DFT results

amorphous SiO2 surface with an OH density of 4.1 nm⁻², reaction O-H* + HfCpCl3 → O-Hf(C5H5)Cl2* + HCl (HfCpCl3 = trichloro(cyclopentadienyl)hafnium), 1.45 nm² cell, gas at 10 Pa | transition-state theory on HSE06-D3(BJ)//r2SCAN+rVV10 (remark: r2SCAN+rVV10 missed its lab check on sticking probabilities; a lower path may exist; one patch of a glass that a learned potential made; the slab has a lower form) | log10 of the net rate per site in s⁻¹, ignoring competing reactions (150 °C) 3.8 | log10 of the net rate per site in s⁻¹, ignoring competing reactions (250 °C) 2.7 | log10 of the net rate per site in s⁻¹, ignoring competing reactions (350 °C) 1.9 | log10 of the net rate per site in s⁻¹, ignoring competing reactions (450 °C) 1.4